First-principles data

| compound | space group | system | theory | remark | result |
|---|---|---|---|---|---|
| β-trisilicon tetranitride | P63/m | Si_N–H_i, on N bonded to 3 Si at 1.74 Å on average, magnetization 0 μB per cell at charge 0 and 1 μB per cell at charge -1 | r2SCAN + one-dimensional multiphonon theory with HSE06 coupling | one charge is never the lowest (negative U); one vibration describes it poorly; other routes probably dominate; such values missed their lab check badly, and real capture can be far faster | electron-capture cross section of the 0 charge state at 300 K, direct multiphonon process 4.4e-18 cm² |
| aminated monoclinic HfO2(001) slab with 3.8 NH2 and 3.8 OH per nm², both in bridge sites | - | B atom (bonded to 3 F, and to O of the surface) of intact adsorbed BF3, surface concentration Γ = 0.95 nm⁻² | HSE06 ΔSCF on r2SCAN+rVV10 geometries | not checked against measurements; the surface is metastable, as it has a lower form | E_B(B 1s) − E_B(B 1s of B bonded to 3 F in gas-phase BF3) -4.46 eV |
| α-aluminium oxide | R-3c | point defect Nb_Al, charge -1, spin 3/2, about C3 symmetry, nucleus: O with 3 Al at 1.79 to 1.93 Å and 1 Nb at 2.11 Å, 2.11 Å from the atom with the most spin, mean of 3 alike | HSE06 | - | ¹⁷O isotropic hyperfine coupling constant -0.22 MHz; ¹⁷O anisotropic HFCC A_aniso (A∥ = A_iso + 2A_aniso) 1.73 MHz; C_Q(¹⁷O) 2.18 MHz; η_Q 0.75; N↑ − N↓ in the atom's Voronoi cell 0.117 electrons; site-projected net spin of p character (PAW sphere) 0.024 electrons |
| a-In–Ga–Zn–O with cation ratio In:Ga:Zn = 1:3:6 | - | Zn atom (bonded to 4 O; 3.74 Å from the defect) at interstitial H (charge +1; as a hydroxyl; nearest metals Ga at 2.4 Å, Ga at 2.5 Å, Zn at 2.8 Å, In at 3.4 Å and Zn at 3.5 Å) | r2SCAN | not checked against measurements; a learned potential made the glass; without the cell's charged background, about 0.2 eV higher per unit of positive charge; with the core hole its sign may differ | initial-state Zn 1s core-level shift (CLS) from the mean Zn binding energy in the defect-free film 0.07 eV; Zn 1s BE shift (initial state only, same atom, defective minus pristine) 0.12 eV |
| a-In–Ga–Zn–O with cation ratio In:Ga:Zn = 1:3:2 | - | In atom (neighbours O at 2.10, 2.19, 2.20 and 2.51 Å; nearest metal Zn at 2.97 Å; 2.39 Å from the defect) with the most spin in its sphere at an O vacancy holding one H (charge 0; as H on metal; the missing O was bonded to 1 In and 2 Ga; nearest metals Ga at 1.8 Å, Ga at 2.0 Å, In at 2.4 Å, Zn at 3.3 Å and In at 3.6 Å) | LAK on r2SCAN geometries | a learned potential made the glass; this form is never the stable one in HSE06 | s-projected atomic spin population (PAW sphere) 0.212 electrons; spin-up minus spin-down p occupancy of the atom's PAW sphere 0.080 electrons; n_d↑ − n_d↓ in the atom's PAW sphere 0.001 electrons |
| diamond-cubic Ge | Fd-3m | Mg on Ge's site, at the measured lattice, charge -2, Td symmetry, local vibrational mode: the only one, 3-fold degenerate | r2SCAN | the cell may be too small | fractional contribution of the defect's magnesium atom to the kinetic energy of the mode 0.74; fraction of the mode's kinetic energy on a Ge atom 2.48 Å from the defect's Mg atom (largest fraction among 3 such atoms) 0.06; kinetic energy fraction of the mode localized on the 2nd largest contributor of the 3 Ge neighbors at 2.48 Å from the defect Mg 0.06; 3rd largest fractional contribution to the mode kinetic energy among the 3 Ge neighbors 2.48 Å away from the Mg of the defect 0.06; mode KE fraction on one Ge (2.49 Å from defect Mg) 0.06 |
| (2×1) Si(001) at zero adsorbate coverage | - | reaction Si3H8(g) → SiH(SiH3)2* + H* (dissociative adsorption) at facing atoms of two dimer rows (bare Si and bare Si), in-plane supercell area of 2.36 nm² | r2SCAN+rVV10 | a state with two lone dangling bonds may have a lower, spin-polarized form | dipole change Δp along the outward normal, adsorbed products vs. surface before the step 0.27 e Å |
| Ti(N(CH3)2)2Cl adsorbed on Si/Ti-terminated C54-TiSi2(131) (axes a < b < c) | - | - | rev-vdW-DF2 | this method missed its lab check | formation energy relative to Ti(s), CH4(g), NH3(g), HCl(g) and H2(g) -2.15 eV |
| NH2/H-terminated AlN(10-10) (one NH2 on each surface Al, one H on each surface N) | - | band of the bend of NH bonded to three Al (the 2nd highest in wavenumber of 4 such; one mode per cell) at the reacting site after the step N-H* + HfCl4 → N-HfCl3* + HCl, in-plane cell area of 0.9 nm² | HSE06-D3(BJ) | the product may have lower forms | harmonic wavenumber 1020 1/cm |
| Ca4Ti3O10 (Ruddlesden-Popper) | - | (001) film at +2% biaxial strain, space group Pc | r2SCAN+rVV10 | not checked against measurements; the Ruddlesden-Popper cell can't hold tilts that may lower it | normalized projection of the VBM onto O atoms 0.96; relative contribution of Ti orbitals to the CB edge 0.91; relative contribution of O orbitals to the CB edge 0.06 |
| amorphous In-Zn oxide (In:Zn = 1:2) | - | O atom (bonded to 1 In and 3 Zn; 3.23 Å from the defect) at an O vacancy (charge 0; the missing O was bonded to 3 In and 2 Zn; nearest metals Zn at 1.6 Å, In at 1.9 Å, In at 2.4 Å, Zn at 2.4 Å and In at 2.7 Å) | LAK on r2SCAN geometries | such values missed their lab check; a learned potential made the glass; includes a lasting rearrangement of the glass | C_Q (e²qQ/h) of ¹⁷O 1.88 MHz |
| decomposition of surface-bound Pt(cyclo-CH2CH2CHCHCH2CHCHCH)(CH3)2 to adsorbed Pt(CH3)2 and adsorbed cyclo-CH2CH2CHCHCH2CHCHCH on platinum (111) | - | - | rev-vdW-DF2 | - | Pt-C bond length in the transition state (breaking bond) 2.56 Å; ν_imag of the transition state (magnitude, slab frozen) 78 1/cm; net Bader charge on the adsorbate in the activated complex 0.41 e; ZPE difference between transition state and initial state -0.05 eV |
| bare Rh(111) | - | ordered monolayer of the phosphonic acid C4H11O3P (R-PO(OH)2 → RPO3* + H2, R = butyl), 4.02 molecules per nm², 1 per cell | BEEF-vdW on rev-vdW-DF2 geometries | not checked against measurements | energy of reaction per attached molecule starting from the unfunctionalised substrate and the gas (negative if downhill) -0.55 eV; substrate work function before coating 5.36 eV |
| gas-phase protolysis Ni(CH2CHCH2)Cp + PH3 → Ni(PH2)Cp + CH3CHCH2 | - | - | r2SCAN-D4//ωB97X-D3(BJ) | the same calculation in ωB97M-V missed its lab check on transition metals' reaction enthalpies | 298 K reaction enthalpy 67.4 kJ/mol |
| reaction Ru(C2H5)Cp(CO)2* → Ru(C2H5)(CO)2* + (Cp)* on Ru(0001) precovered with 7.5 CO per nm² | - | in-plane cell area 1.59 nm² | RPBE//rev-vdW-DF2 | DFT didn't follow the whole path; the reactant is unbound in this method, so this means little | activation energy from the adsorbed reactant 2.38 eV |
| amorphous InGaO_x (In/Ga = 1/1) | - | O atom (bonded to 3 Ga; 3.46 Å from the defect) at an O vacancy holding one H (charge -1; as H on metal; the missing O was bonded to 1 In and 2 Ga; nearest metals Ga at 2.0 Å, Ga at 2.2 Å, In at 2.3 Å, In at 2.8 Å and In at 3.5 Å) | r2SCAN | such values missed their lab check; a learned potential made the glass; metals trap two of the electrons, and in HSE06 such forms are almost never as stable as charge +1; includes a lasting rearrangement of the glass | C_Q (e²qQ/h) of ¹⁷O 4.22 MHz; asymmetry parameter η of the electric field gradient tensor 0.53 |
| interstitial H atom in the vicinity of the a-Y2O3/a-SiO2 interface | - | 1.3 Å inside a-SiO2 from interface 1, coordinated by 1 O (q = +1) or 1 Si (q = -1) | HSE06 | one site in one model; one charge is only metastable; this method missed its lab check; includes rebonding | mass-weighted structural difference between the equilibrium geometries in charge states +1 and 0 4.7 amu^½ Å |
| monoclinic gallia | - | Ti_Ga–H_i, charge +1, spin 1/2, on the Ga site with 6 O at a mean 2.00 Å, about C1 symmetry, nucleus: Ga with 4 O at 1.83 to 1.88 Å, 3.46 Å from the atom with the most spin | DD-PBE0 on HSE06 geometries | - | C_Q(⁶⁹Ga) 17.7 MHz; N↑ − N↓ in the atom's Voronoi cell 0.001 electrons |
| C_i near the Al2O3/4H-SiC(0001) interface | - | 1.0 Å into the amorphous Al2O3 from interface 1, the Si face, (0001), of 4H-SiC against Al2O3, bonded to 1 O + 1 Si at charge +2, bonded to 1 Al + 1 H + 1 O + 1 Si at charge -2, Fermi level at the VBM of 4H-SiC, against graphite | r2SCAN | one site in one model; includes a wider rearrangement of the stack; the defect moves or rebonds away from this site; not checked against measurements | formation energy (q = -1) 5.96 eV |
| amorphous InGaO_x (In/Ga = 1/5) | - | Ga atom (bonded to 4 O; 1.90 Å from the defect) at an O vacancy with two H 4.2 and 7.2 Å away (charge +2; as one H on metal and a hydroxyl; the missing O was bonded to 3 Ga; the metals nearest to the vacant site are Ga at 1.9 Å, Ga at 2.2 Å, Ga at 2.3 Å, Ga at 3.0 Å and Ga at 3.0 Å) | r2SCAN | such values missed their lab check; a learned potential made the glass | ⁷¹Ga C_Q 18.0 MHz; asymmetry parameter η of the electric field gradient tensor 0.44 |
| amidine N–H bond cleavage, HMe-amd* → Me-amd* + H*, on the mixed Co/Si termination of CoSi2(110) | - | HMe-amd: N,N'-dimethylacetamidine, Me-amd: N,N'-dimethylacetamidinate | rev-vdW-DF2 | not checked against measurements | reaction energy at infinite separation of the adsorbed species -0.25 eV |
| low-cristobalite SiO2(101) carrying 4.9 single (Q³) SiOH groups per 100 Å² | - | reaction O-B(OEt)2* + H2O → O-B(OH)(OEt)* + EtOH (co-reactant's ligand exchange; following O-H* + B(OEt)3 → O-B(OEt)2* + EtOH; the grafted B is bonded to one O of the surface), in-plane supercell area of 1.63 nm² | HSE06-D3(BJ)//r2SCAN+rVV10 | r2SCAN+rVV10 missed its lab check on barriers | activation energy from the adsorbed state 0.82 eV; relative energy of the TS (separated reactants = 0) 0.10 eV; backward activation energy from the adsorbed product complex 0.68 eV; overall energy barrier including desorption (largest rise from any state to a subsequent one) 0.99 eV |
| amorphous GaZnO_x (Ga/Zn = 1/5) | - | O atom (bonded to 4 Zn; 3.78 Å from the defect) at an O vacancy holding one H (charge -1; as H on metal; the missing O was bonded to 1 Ga and 2 Zn; nearest metals Ga at 1.5 Å, Zn at 1.5 Å, Zn at 1.9 Å, Zn at 3.1 Å and Zn at 3.2 Å) | r2SCAN | not checked against measurements; a learned potential made the glass; it may ionize in a larger cell; metals trap two of the electrons, and in HSE06 such forms are almost never as stable as charge +1; without the cell's charged background, about 0.2 eV higher per unit of positive charge; with the core hole its sign may differ | initial-state O 1s core-level shift (CLS) from the mean O binding energy in the defect-free film 0.32 eV; O 1s BE shift (initial state only, same atom, defective minus pristine) 0.02 eV |
| alpha-gallium(III) nitride | - | Li_Ga–Si_Ga, minimum-energy configuration at every charge state | HSE06 | its two charges lie on unlike sites or axes; not checked against measurements | (+1/0) charge transition level above the VBM at -1.5% hydrostatic volume change 0.238 eV; (+1/0) charge transition level above the VBM at +1.5% hydrostatic volume change 0.276 eV; Fermi level above E_V at which the stable charge state changes between +1 and 0, with -2% biaxial strain in the (001) plane 0.155 eV; Fermi level above E_V at which the stable charge state changes between +1 and 0, with +2% biaxial strain in the (001) plane 0.241 eV; (+1/0) charge transition level above the VBM at -1% strain under uniaxial stress along [100], most favorable defect orientation 0.227 eV; (+1/0) charge transition level above the VBM at +1% strain under uniaxial stress along [100], most favorable defect orientation 0.271 eV |
| chlorine-passivated Si0.5Ge0.5(100)-2×1 surface with a single Cl bonded to every dimer atom | - | etch step (*Si)GeCl3 + *Ge-Cl → *Si + *Ge + GeCl4(g) (GeCl4 leaving, with a neighbour's Cl; once the site has reacted with 2 Cl2), at the Ge that starts bonded to Cl at 2.18, Cl at 2.18, Cl at 2.19, Cl at 2.78 and Si at 2.53 Å, whose 2.53 Å bond breaks, 1.22 nm² cell | HSE06-D3(BJ)//r2SCAN+rVV10 | r2SCAN+rVV10 missed its lab check on desorption; includes the strain of a crowded layer; may include the relief of strain in an etched pit; one random arrangement of the alloy | reaction energy (products separated) -0.34 eV; desorption energy of the gas-phase product 0.38 eV |
| second transition state in the aqueous cleavage of the Si-N bond of Si(NH2)F2-NHSiH3 (a silicon nitride cluster model) by HF with HCl | - | 3 further explicit waters, etchant at 1 mol/L, its parts already together, associative path; at this point: 2 H transfers | ωB97M-V/SMD//B3LYP-D4 | - | Wiberg bond index of the Si–N bond to the leaving group 0.66; IAO charge on the central Si atom 1.99 e; partial charge on the leaving nitrogen from intrinsic atomic orbital analysis -1.10 e |
| hexagonal dipalladium silicide | P-62m | Re diffusion via vacancies, substitutional on the Pd site, paired with V_Pd | optB86b-vdW on r2SCAN geometries | the same calculation in r2SCAN missed its lab check | activation energy for diffusion with a frozen-in vacancy concentration 1.21 eV |
| gaseous TaF5(C2H4) | - | name: (ethylene)pentafluorotantalum | G0W0@ωB97X-D3(BJ)//ωB97X-D3(BJ) | not checked against measurements | BE of occupied level 13 (levels counted from the highest, degeneracies grouped) 26.1 eV; BE of occupied level 14 (levels counted from the highest, degeneracies grouped) 36.0 eV; BE of occupied level 15 (levels counted from the highest, degeneracies grouped) 36.9 eV |
| c-indium sesquioxide | - | point defect N_i, net magnetization 2 μB (q = +1), 1 μB (q = 0) | HSE06 | from an extrapolated curve; such values missed their lab check | reorganization energy in charge state 0, from the optimized geometry of charge state +1 1.27 eV; HR factor, q = 0, starting at the q = +1 geometry 31 |
| baddeleyite (zirconium oxide) | - | Ta_Zr–Y_Zr, charge -1, spin 1/2, about C1 symmetry, nucleus: Zr with 7 O at 2.01 to 2.31 Å, 3.93 Å from the atom with the most spin | HSE06 | hardly checked against measurements for such a metal; the isotropic part is numerically unsure by about 3 MHz; the isotropic part lacks core polarization | ⁹¹Zr isotropic hyperfine coupling constant 3.82 MHz |
| reactant complex of the gas-phase protolysis Hf(N(CH3)2)4 + (CH3)3CNH2 → Hf((CH3)3CNH)(N(CH3)2)3 + HN(CH3)2 | - | multiplicity = 1 | r2SCAN-D4//ωB97X-D3(BJ) | not checked against measurements | H(298 K) − ΣH(free reactants, 298 K) -50.7 kJ/mol |
| non-crystalline HfAl2O5 | - | reaction Al-O + H2 → Al-H + H-O of one molecule with one Al-O bond, lowest value found among bonds of this type | r2SCAN+rVV10 | this method missed its lab check on reaction energies; a learned potential made the glass; the search is unsure in glasses with a metal; the attacked bond doesn't fully break | ΔE_rxn (vs. free molecule + empty glass, negative = favourable) 0.62 eV |